Computed values

We ran PBEsol on TiNbRu2 (space group Fm-3m, #225) and found that its total magnetic moment per atom is 0.00 μB per atom.